Computed values

HfS2 [P-3m1] (1T polytype, in shear on (0001) along [-1100], other stresses relaxed) was studied in r2SCAN+rVV10 (remark: the indices depend on the axes' setting, which may be turned 180° about c from the usual one), where its gap between the layers (at 0% shear strain) equals 3.000 Å, its gap between the layers (at 1.4% shear strain) equals 3.001 Å, its gap between the layers (at 3.5% shear strain) equals 3.016 Å, its gap between the layers (at 7% shear strain) equals 3.064 Å, its gap between the layers (at 10.5% shear strain) equals 3.139 Å and its gap between the layers (at 12.2% shear strain) equals 3.184 Å.